DFT results

Ba2SiN2 (No. 64) was studied in r2SCAN meta-GGA, where its elastic constant C11 equals 80.7 GPa, its elastic constant C12 equals 38.8 GPa, its elastic constant C13 equals 13.9 GPa, its elastic constant C22 equals 117 GPa, its elastic constant C23 equals 52.4 GPa and its elastic constant C33 equals 96.2 GPa.